- bare monoclinic HfO2(-111), Cl atom (in Cl3Ti; bonded to Ti, and to Hf of the surface) of the adsorbed product of the step TiCl3* → TiCl2* + Cl* (earlier: TiCl4 dissociates at its bond to Cl), coverage 0.76 per nm²: HSE06 ΔSCF on r²SCAN+rVV10 geometries (remark: not checked against measurements; the product may have lower forms) Cl 2p3/2 binding energy minus that of Cl bonded to Ti in gaseous TiCl₄ -1.41 eV
- Al₂O₃(0001) (α phase, hydroxylated, terminal OH: 5.1 nm⁻², bridging OH: 5.1 nm⁻²), Cl atom (bonded to Al of the surface) of reacted SiMe3Cl (split into C3H9Si (on O) and Cl (on Al)), coverage 0.73 × 10¹⁴ cm⁻²: HSE06 ΔSCF on r²SCAN+rVV10 geometries (remark: not checked against measurements; other products may be lower) Cl 2p3/2 core-electron binding energy (CEBE) shift referenced to Cl attached to Si in an isolated Si(CH3)3Cl molecule -0.25 eV